{"formula": "cubic CuTi₄AlSe₈", "sg": "F4̄3m", "xc": "PET-OMat-S (machine-learned potential)", "volume [Å³/atom]": 22}